Calculated properties

La2Te5O13 (P-1, triclinic) was studied in r2SCAN+rVV10, where its minimum tellurium–oxygen bond distance d_min equals 1.86 Å and its minimum lanthanum–oxygen bond distance d_min equals 2.34 Å.

Within r2SCAN+rVV10, C24H32Br2N4O6 (P-1, triclinic) is found to have a minimum carbon–bromine bond distance d_min of 1.89 Å.

Within r2SCAN+rVV10, KCd5Cl11 (C2/m, monoclinic) is found to have a minimum cadmium–chlorine bond distance d_min of 2.47 Å and a minimum potassium–chlorine bond distance d_min of 3.24 Å.

Sr8GaRh3O16 (I-42m, tetragonal) was studied in DFT-r2SCAN, where its minimum rhodium–oxygen bond distance d_min equals 1.93 Å, its minimum gallium–oxygen bond distance d_min equals 1.95 Å and its minimum strontium–oxygen bond distance d_min equals 2.45 Å.

Within DFT-r2SCAN, Y4ZrAl5 (P4/mmm) is found to have a d_NN(Al–Al) of 2.83 Å, a minimum zirconium–aluminum bond distance d_min of 2.92 Å and a minimum yttrium–aluminum bond distance d_min of 3.12 Å.

Y2RhPt5 (Pbam) was studied in DFT-r2SCAN, where its minimum yttrium–rhodium bond distance d_min equals 2.86 Å, its d_NN(Pt–Pt) equals 2.87 Å and its minimum yttrium–platinum bond distance d_min equals 2.87 Å.

Within r2SCAN+U, RbNaCoO3 (C2/c, monoclinic) is found to have a minimum cobalt–oxygen bond distance d_min of 1.74 Å, a minimum sodium–oxygen bond distance d_min of 2.33 Å and a minimum rubidium–oxygen bond distance d_min of 2.76 Å.

Within r2SCAN+rVV10, Rb2NiCrSe4 (Fddd, orthorhombic) is found to have a minimum chromium–selenium bond distance d_min of 2.30 Å, a minimum nickel–selenium bond distance d_min of 2.35 Å and a minimum rubidium–selenium bond distance d_min of 3.48 Å.

V5FeRu2 (I4/mmm) was studied in DFT-r2SCAN, where its minimum vanadium–iron bond distance d_min equals 2.54 Å, its d_NN(V–V) equals 2.54 Å and its minimum vanadium–ruthenium bond distance d_min equals 2.58 Å.

Within DFT-r2SCAN, Mg12RhCu6 (Im-3, cubic) is found to have a d_NN(Cu–Cu) of 2.39 Å, a minimum magnesium–copper bond distance d_min of 2.53 Å and a minimum magnesium–rhodium bond distance d_min of 2.86 Å.

Within DFT-r2SCAN, Co2NiGe2 (Pmma, orthorhombic) is found to have a minimum cobalt–germanium bond distance d_min of 2.33 Å and a d_NN(Ni–Ni) of 2.46 Å.

Within DFT-r2SCAN, Re3S4Cl (P2_1/c, monoclinic) is found to have a minimum rhenium–sulfur bond distance d_min of 2.38 Å and a minimum rhenium–chlorine bond distance d_min of 2.47 Å.

Within DFT-r2SCAN, LaCuAl3 (I4mm) is found to have a minimum copper–aluminum bond distance d_min of 2.44 Å and a minimum lanthanum–aluminum bond distance d_min of 3.19 Å.

Within DFT-r2SCAN, Y2HfN3 (Immm, orthorhombic) is found to have a minimum hafnium–nitrogen bond distance d_min of 2.27 Å and a minimum yttrium–nitrogen bond distance d_min of 2.38 Å.

Within DFT-r2SCAN, Cs3KCd2Pb2 (Pm, monoclinic) is found to have a minimum cadmium–lead bond distance d_min of 2.84 Å, a minimum potassium–lead bond distance d_min of 3.92 Å, a minimum cesium–lead bond distance d_min of 3.93 Å, a minimum cesium–potassium bond distance d_min of 4.02 Å and a d_NN(Cs–Cs) of 4.05 Å.

Within r2SCAN+rVV10, Sn2PTe (R-3m, rhombohedral) is found to have a minimum tin–phosphorus bond distance d_min of 2.82 Å and a minimum tin–tellurium bond distance d_min of 3.11 Å.